Calculated properties

According to rVV10, AlPAs2 [P-3m1] has an atomic volume of 23.1 Å³/atom.
According to PBE, FeRbTe2 [C2/c, monoclinic] (-0.75% biaxial strain parallel to (100)) has an a-axis lattice constant of 8.101 angstrom, a unit-cell edge length b of 12.92 angstrom, a c-axis length of 5.936 angstrom, a crystallographic density Dx of 4.565 g/cm³, a nearest-neighbor distance averaged over all atoms of 2.843 angstrom and a shortest Rb–neighbor distance in the first coordination shell of 3.749 angstrom.
According to GLLB-SC, LiBr [P63/mmc] (remark: doubtful) has a directionally averaged hole effective mass (harmonic mean) of 1.318 m₀.
According to PET-OMat-S (machine-learned potential), Ru (-1% biaxial strain parallel to (0001)) has a softest optical mode frequency at q = 0 (negative if unstable) of 188.7 cm^-1.
At the LDA level, CrN [I4/mmm, tetragonal] (-0.5% biaxial strain parallel to (001)) shows a maximum local spin moment of 1.995 μB. Measurements on unstrained CrN (orthorhombic, Pnma) find an ordered moment of 2.4 μB (for Cr).
At the PET-OMat-S (machine-learned potential) level, ordered Ta0.5Nb0.5P [P-6m2, hexagonal] shows a softest optical mode frequency at q = 0 (negative if unstable) of 74.11 cm^-1.
At the PBEsol level, FePd3 [Pm-3m, cubic] (keeping the FeNi3 lattice) shows a nearest-neighbor distance averaged over all atoms of 2.465 angstrom and a mean Pd-site bond distance (CN = 12) of 2.465 angstrom.
According to PBE, Ag2In2Sn [Cm] has an enthalpy of formation of 0.05 eV per atom.